r2SCAN+rVV10 gives Pm-3m KZnF3(100) on Pbam PbZrO3(100), fit 3 a work per unit area to separate the interface into two free surfaces of 0.814 J/m^2, a minimum distance across the interface d_min of 1.96 Å and an interface dipole Δ of 0.535 eV.
r2SCAN+rVV10 predicts that the Li(110)/hexagonal Co(0001) interface, lattice match 2 has a work per unit area to separate the interface into two free surfaces of 2.20 J/m^2, a minimum distance across the interface d_min of 2.41 Å and a work function of Li minus that of Co of -1.74 eV.
r2SCAN+rVV10 gives the ZnTe(110)/Li₂Se(110) interface a work per unit area to separate the interface into two free surfaces of 0.853 J/m^2, a minimum distance across the interface d_min of 2.51 Å and an interface dipole Δ of 1.05 eV.
r2SCAN+rVV10 gives TiN(001) on VN(110) (rock salt structure) a reversible work per unit area to separate the interface into two free surfaces of 2.25 J/m^2, a metal–substrate work of adhesion Wa (not exceeding 2σ_metal) of 2.25 J/m^2, an angle of contact of 74.9 ° and an interfacial separation of 1.94 Å.
r2SCAN+rVV10 gives Fd-3m Ge(110) on P-4m2 Si3Ge(112) [diamond structure (110)] a work per unit area to separate the interface into two free surfaces of 3.09 J/m^2, a minimum distance across the interface d_min of 2.39 Å and an interface dipole Δ of 0.159 eV.
r2SCAN+rVV10 predicts that Fm-3m SrSe(100) on Pnma SrCaSn(001), fit 2 has a work per unit area to separate the interface into two free surfaces of 0.654 J/m^2, a minimum distance across the interface d_min of 3.07 Å and an interface dipole Δ of -0.433 eV.
r2SCAN+rVV10 gives Fm-3m CaF2(110) on P4bm Ba2TiSi2O8(110), fit 2 a work per unit area to separate the interface into two free surfaces of 1.17 J/m^2, a minimum distance across the interface d_min of 1.99 Å and an interface dipole Δ of -1.62 eV.
r2SCAN+rVV10 gives the BiOCl(001)/NaInS₂(101̄4) interface a work per unit area to separate the interface into two free surfaces of 0.462 J/m^2, a minimum distance across the interface d_min of 2.74 Å and an interface dipole Δ of 0.179 eV.
r2SCAN+rVV10 predicts that the cubic TaN(100)/HfN(100) interface has a work per unit area to separate the interface into two free surfaces of 3.96 J/m^2, a minimum distance across the interface d_min of 2.15 Å and a work function of TaN minus that of HfN of 0.938 eV.
r2SCAN+rVV10 predicts that the In(101)/CsBr(110) interface (remark: this method failed a lab check: work of separation) has a work per unit area to separate the interface into two free surfaces of 0.304 J/m^2.
r2SCAN+rVV10 gives the MoSe₂(0001)/BaWO₄(001) interface a work per unit area to separate the interface into two free surfaces of 0.300 J/m^2, a minimum distance across the interface d_min of 3.11 Å and an interface dipole Δ of 0.0306 eV.
r2SCAN+rVV10 gives the cubic ZnS(110)/Ba₂NF(101̄4) interface a work per unit area to separate the interface into two free surfaces of 1.02 J/m^2, a minimum distance across the interface d_min of 1.90 Å and an interface dipole Δ of 3.66 eV.
r2SCAN+rVV10 gives the NbP(103)/InF₃(101̄4) interface, lattice match 2 (remark: this method failed a lab check: work of separation) a work per unit area to separate the interface into two free surfaces of 1.21 J/m^2.
r2SCAN+rVV10 predicts that bilayer GeAs2 has an energy per unit area required to separate the layers of 0.325 J/m^2, an interfacial shear stiffness of 20.5 GPa/nm and an interlayer gap between outermost atomic planes of 1.35 Å.
r2SCAN+rVV10 gives the NiO(100)/MgF₂(100) interface a work per unit area to separate the interface into two free surfaces of 0.956 J/m^2, a minimum distance across the interface d_min of 2.01 Å and an interface dipole Δ of -0.00208 eV.
r2SCAN+rVV10 gives the MgF₂(100)/TiO₂(100) [P4₂/mnm] interface, lattice match 2 a work per unit area to separate the interface into two free surfaces of 2.01 J/m^2, a minimum distance across the interface d_min of 2.03 Å and an interface dipole Δ of 0.243 eV.
r2SCAN+rVV10 gives the NbSe₂(0001)/Ta₂C(0001) interface a work per unit area to separate the interface into two free surfaces of 2.52 J/m^2, a minimum distance across the interface d_min of 2.56 Å and a work function of NbSe₂ minus that of Ta₂C of 0.774 eV.
r2SCAN+rVV10 gives Pm-3m HfIr3(110) on R-3c LaAlO3(10-14) (remark: this method failed a lab check: work of separation) a work per unit area to separate the interface into two free surfaces of 2.33 J/m^2.
r2SCAN+rVV10 predicts that the ZnTe(110)/RbTbSe₂(101̄4) interface has a work per unit area to separate the interface into two free surfaces of 0.398 J/m^2, a minimum distance across the interface d_min of 2.50 Å and an interface dipole Δ of 1.08 eV.
r2SCAN+rVV10 predicts that the VTc(110)/SnF₄(001) interface, lattice match 2 (remark: this method failed a lab check: work of separation) has a work per unit area to separate the interface into two free surfaces of 2.17 J/m^2.
r2SCAN+rVV10 predicts that Fm-3m TaC(100) on P42/mnm IrO2(110) has a work per unit area to separate the interface into two free surfaces of 2.92 J/m^2, a minimum distance across the interface d_min of 1.97 Å and a work function of TaC minus that of IrO₂ of -2.38 eV.
r2SCAN+rVV10 predicts that the Mo₂C(101)/W(110) interface has a reversible work per unit area to separate the interface into two free surfaces of 4.85 J/m^2, a metal–substrate work of adhesion Wa (not exceeding 2σ_metal) of 4.85 J/m^2, an angle of contact of 76.2 ° and an interfacial separation of 1.58 Å.
r2SCAN+rVV10 gives the GaAs(111)B/SrIn₂P₂(0001) interface a work per unit area to separate the interface into two free surfaces of 1.60 J/m^2, a minimum distance across the interface d_min of 2.57 Å and an interface dipole Δ of 0.969 eV.
r2SCAN+rVV10 gives I41/amd TiO2(101) on I-42d CuGaS2(110) a work per unit area to separate the interface into two free surfaces of 0.943 J/m^2, a minimum distance across the interface d_min of 1.89 Å and an interface dipole Δ of -0.157 eV.